We ran DFT (r2SCAN) on Rb2CF6 [P-4] and found that its crystal density is 3.02 g cm⁻³, its formation energy with respect to competing phases is 42 meV atom⁻¹ and its energy of cohesion is 3.95 eV per atom. When BrPSr2 [R-3m] is calculated with r²SCAN+rVV10, the crystal density is 3.79 g cm⁻³, the formation energy with respect to competing phases is -57 meV atom⁻¹ and the energy of cohesion is 4.06 eV per atom.